gaseous In(allyl)Me2, name: (allyl)dimethylindium
functional: binary-encounter-Bethe (BEB) theory on Hartree-Fock orbitals with an ωB97M-V threshold
remark: not checked against measurements
maximum total ionisation cross section by electron impact: 17.7 Å²
electron energy at the ionization cross section maximum: 73 eV

gaseous BCl2(NHtBu), name: (tert-butylamino)dichloroborane
functional: binary-encounter-Bethe (BEB) theory on Hartree-Fock orbitals with an ωB97M-V threshold
remark: not checked against measurements
maximum total ionisation cross section by electron impact: 19.8 Å²
electron energy at the ionization cross section maximum: 76 eV